First-principles data

Crystal & Theory & Remark & Thermodynamic energy threshold E$_{thr}$ at 0 K [eV] \\
\hline
dissociative (e,2e) reaction of gas-phase PtCl$_2$ leading to neutral PtCl and the Cl⁺ ion & PBE0-D3(BJ)//ωB97X-D3(BJ) & not checked against measurements & 16.62 \\
gas-phase dissociative electron attachment e⁻ + TiCpMe3 → TiCpMe2 + CH3⁻ & B2GP-PLYP-D3(BJ)//ωB97X-D3(BJ) & not checked against measurements & 2.52 \\